Computed values

Calculations on the dilute limit of La doping in L10 iron platinum with DFT-r2SCAN (remark: it replaces Fe) yield a solution energy at the solubility limit of 3.18 eV and a misfit volume ΔV of 18.9 Å³ per solute atom.
With DFT-r2SCAN, we obtain for dilute B_O in IrBa₂O₄ in I4/mmm, #139 a solution energy at the solubility limit of 5.47 eV and a misfit volume ΔV of 8.7 Å³ per solute atom.
With DFT-r2SCAN, we obtain for the dilute limit of Ge doping in η2-AlCu (remark: it replaces Al) a solution energy at the solubility limit of 0.65 eV and a misfit volume ΔV of 1.2 Å³ per solute atom.
With DFT-r2SCAN, we obtain for the dilute limit of Ca doping in ε1-tricopper germanide (remark: it replaces Cu) a solution energy at the solubility limit of 2.68 eV and a misfit volume ΔV of 18.2 Å³ per solute atom.
Calculations on the dilute limit of Pd doping in AgTi₂ in I4/mmm, #139 with DFT-r2SCAN (remark: it replaces Ag) yield a solution energy at the solubility limit of 0.11 eV and a misfit volume ΔV of -3.6 Å³ per solute atom.
With DFT-r2SCAN, we obtain for dilute O_B in CrB-type vanadium monoboride a solution energy at the solubility limit of 3.23 eV and a misfit volume ΔV of 2.7 Å³ per solute atom.
Calculations on the dilute limit of Ga doping in E-phase NiTiSi with DFT-r2SCAN (remark: it replaces Si) yield a solution energy at the solubility limit of 0.29 eV and a misfit volume ΔV of 2.7 Å³ per solute atom.
With DFT-r2SCAN, we obtain for the dilute limit of Sb doping in SrRuO₃ (monostrontium ruthenate) in I4/mcm, #140 (remark: it replaces Ru) a solution energy at the solubility limit of 0.68 eV and a misfit volume ΔV of 4.6 Å³ per solute atom.